DFT results

orthorhombic titanium disilicide(131) surface (Fddd), outer planes as cut: TiSi2/TiSi2/TiSi2/TiSi2 at depths of 0.0/0.6/2.3/2.9 Å, axes: 4.8 × 8.3 × 8.5 Å
functional: rev-vdW-DF2
remark: not checked against measurements
surface energy γ: 1.97 J m-2

unsupported 5-cation-layer HfO2 (-111) slab cleaved from the monoclinic P21/c phase, 1×2 cell, bare
functional: PBEsol on r2SCAN+rVV10 geometries
remark: not checked against measurements
surface energy γ (mean of both faces): 1.18 J m-2
E_rel (reference: bulk monoclinic P21/c): 320.3 meV per cation
abs(E_vac(top face) − E_vac(bottom face)): 0.00 eV

substrate-free Hf0.5Zr0.5O2 film 4 cation layers thick, cut parallel to the (001) plane of the tetragonal P42/nmc crystal, indexed on a 3.6 × 3.6 × 5.2 Å cell, Hf and Zr in alternate planes, bare
functional: one-shot HSE06 on r2SCAN+rVV10 orbitals and geometries
remark: not checked against measurements; it may have no barrier to the lower form; only metastable
surface energy γ (mean of both faces): 1.28 J m-2
E_rel (reference: bulk monoclinic P21/c): 638.0 meV per cation

unsupported (100) nanosheet comprising 6 cationic layers of orthorhombic Pca21-ZrO2, polar axis c, with 2 × (O replaced by 2 F) on each face per 26 Å² cell
functional: LDA on r2SCAN+rVV10 geometries
remark: not checked against measurements
surface energy γ (mean of both faces, relative to the crystal and free HF and H2O at 0 K): -1.16 J m-2
ΔE vs. bulk m-phase (P21/c) and free HF and H2O at 0 K: -270.2 meV per cation
parent-crystal ΔE vs. bulk monoclinic (P21/c): 40.1 meV per cation
ΔE per O → 2 F exchange vs. the bare slab (HF in, H2O out, negative if favorable): -2.326 eV
abs(E_vac(top face) − E_vac(bottom face)): 0.00 eV

substrate-free ultrathin film of anatase-type TiO2 (parent space group I41/amd, (101) orientation, 2 cation layers), bare
functional: PBEsol on r2SCAN+rVV10 geometries
remark: not checked against measurements
surface energy γ (mean of both faces): 0.52 J m-2
abs(E_vac(top face) − E_vac(bottom face)): 0.00 eV

free-standing (110) film of 5 cation layers cut from zinc blende (F-43m) AlN, indexed on a 4.4 × 4.4 × 4.4 Å cell, bare
functional: one-shot HSE06 on r2SCAN+rVV10 orbitals and geometries
remark: not checked against measurements
surface energy γ (mean of both faces): 2.47 J m-2
energy difference ΔE relative to the bulk P63mc wurtzite polymorph: 880.4 meV per cation
energy of the crystal that it was cut from relative to the bulk wurtzite (P63mc) phase: 51.4 meV per cation

tetragonal copper dialuminide(112) surface (I4/mcm), outer planes as cut: Al2Cu2/Al/Al/Al2Cu2 at depths of 0.0/0.7/1.4/2.1 Å, axes: 6.0 × 6.0 × 4.9 Å
functional: rev-vdW-DF2
remark: not checked against measurements
surface energy γ (at mid-range chemical potentials): 1.56 J m-2
surface energy γ (Al-poor limit): 1.55 J m-2
surface energy γ (Al-rich limit): 1.57 J m-2

hexagonal vanadium disilicide(10-13) surface (P6_222), outer planes as cut: Si2/Si/V2/Si at depths of 0.0/0.3/0.6/1.0 Å
functional: rev-vdW-DF2
remark: not checked against measurements
surface energy γ (at mid-range chemical potentials): 2.44 J m-2
surface energy γ (Si-poor limit): 2.48 J m-2
surface energy γ (Si-rich limit): 2.41 J m-2

a free-standing (110) film of 3 cation layers cut from rutile (P42/mnm) GeO2, bare
functional: r2SCAN+rVV10
remark: not checked against measurements
surface energy γ (mean of both faces): 1.53 J m-2
relative energy E_rel (bulk P42/mnm rutile = 0): 570.9 meV per cation
abs(E_vac(top face) − E_vac(bottom face)): 0.00 eV

unsupported MgO(110) film (NaCl structure, Fm-3m, 16 cation layers), bare
functional: r2SCAN on r2SCAN+rVV10 geometries
remark: not checked against measurements
surface energy γ (mean of both faces): 2.52 J m-2
energy relative to the bulk rock salt (Fm-3m) phase: 243.5 meV per cation
abs(E_vac(top face) − E_vac(bottom face)): 0.00 eV

molybdenum disilicide, (4 3 -1) free surface, C11b structure, unreconstructed, vicinal to (110), third lowest-energy edge termination in PBEsol at midway chemical potentials, whose least coordinated atom is Mo with 5 neighbours, with 1 fewer Si atom per period than the crystal and its terraces would have
functional: GGA-PBEsol
remark: not checked against measurements
surface energy γ (chemical potentials midway between the pure elements' limits): 2.83 J m-2

Ti5Si3 (P63/mcm), (0001) surface, outer planes as cut: Ti3Si3/Ti2/Ti3Si3/Ti2 at depths of 0.0/1.3/2.6/3.8 Å
functional: r2SCAN+rVV10//rev-vdW-DF2
remark: not checked against measurements
surface energy γ (at mid-range chemical potentials): 2.20 J m-2

free-standing SnO2 in the rutile structure (P42/mnm, (101) slab, thickness = 6 cation layers), with 1 × (O replaced by NH) on each face per 27 Å² cell
functional: r2SCAN+rVV10
remark: not checked against measurements
surface energy γ (mean of both faces, relative to the crystal and free NH3 and H2O at 0 K): 2.19 J m-2
energy relative to the bulk rutile (P42/mnm) phase and free NH3 and H2O at 0 K: 620.2 meV per cation
ΔE_rxn of the bare slab with NH3, evolving H2O, per O exchanged for NH (negative if exothermic): 0.443 eV

orthorhombic Rh2Si(111) surface (Pnma), outer planes as cut: Rh/Rh/Rh/Rh at depths of 0.0/0.2/0.4/0.5 Å, axes: 5.5 × 3.9 × 7.4 Å
functional: optB88-vdW//rev-vdW-DF2
remark: not checked against measurements
surface energy γ (at mid-range chemical potentials): 2.67 J m-2

a free-standing (001) film of 6 cation layers cut from θ (C2/m) Al2O3, indexed on a 11.8 × 2.9 × 5.6 Å cell, 2×1 cell, with 2 H2O taken up on each face per 34 Å² cell
functional: PBEsol on r2SCAN+rVV10 geometries
remark: the same calculation in r2SCAN+rVV10 missed its lab check
surface energy γ (mean of both faces, relative to the crystal and free H2O at 0 K): -0.25 J m-2
ΔE_ads per H2O vs. the bare slab (exothermic if negative): -2.775 eV

freestanding (0001)-oriented α-Ga2O3 (corundum structure, R-3c) film 8 cation layers thick, indexed on a 5.0 × 5.0 × 13.4 Å cell, bare
functional: PBEsol on r2SCAN+rVV10 geometries
remark: not checked against measurements
surface energy γ (mean of both faces): 1.11 J m-2
energy relative to the bulk β (C2/m) phase: 211.5 meV per cation
energy of the crystal that it was cut from relative to the bulk β (C2/m) phase: 24.7 meV per cation
abs(E_vac(top face) − E_vac(bottom face)): 0.00 eV

freestanding (100) film of cubic-phase CeO2 (fluorite, space group Fm-3m) with a thickness of 6 cation layers, bare
functional: r2SCAN on r2SCAN+rVV10 geometries
remark: not checked against measurements
surface energy γ (mean of both faces): 1.67 J m-2
energy relative to the bulk cubic (fluorite, Fm-3m) phase: 512.7 meV per cation
abs(E_vac(top face) − E_vac(bottom face)): 0.00 eV

cobalt disilicide(113) surface, fluorite structure, unreconstructed, terrace ending in a whole Si-Co-Si layer, vicinal to (111), third lowest-energy edge termination in PBEsol at midway chemical potentials, whose least coordinated atom is Co with 4 neighbours, with 1 fewer Si atom per period than the crystal and its terraces would have
functional: RPBE on rescaled PBEsol geometries
remark: not checked against measurements
surface energy γ (chemical potentials midway between the pure elements' limits): 1.95 J m-2

tungsten disilicide, (2 2 -1) free surface, C11b structure, unreconstructed, vicinal to (110), third lowest-energy edge termination in PBEsol at midway chemical potentials, whose least coordinated atom is W with 5 neighbours, with 1 fewer Si atom per period than the crystal and its terraces would have
functional: RPBE on rescaled PBEsol geometries
remark: not checked against measurements
surface energy γ (chemical potentials midway between the pure elements' limits): 2.44 J m-2

cubic aluminum(775) surface (Fm-3m), unreconstructed, vicinal to (111)
functional: GGA-PBEsol
remark: not checked against measurements
surface energy γ: 1.06 J m-2
expt.: Al (Fm-3m): mean surface energy = 1.14 J/m² (in ultra high vacuum or helium)

Ru (P63/mmc), (30-31) surface, unreconstructed, terrace ending in a close pair of planes, vicinal to (10-10), lowest-energy edge termination in PBEsol, whose least coordinated atom is Ru with 8 neighbours
functional: LDA on rescaled PBEsol geometries
remark: not checked against measurements
surface energy γ: 3.64 J m-2